Calculated properties

## SiCl4 [I-43m, #217]
AFQMC results
atomization energy per atom: 3.468 eV per atom

## BaPbO2 [P4/mmm, #123]
AFQMC results
atomization energy per atom: 4.605 eV per atom

## BaSb [P-6m2, #187]
AFQMC results
atomization energy per atom: 3.520 eV per atom

## Sr2PI [R-3m]
AFQMC results
atomization energy per atom: 3.704 eV per atom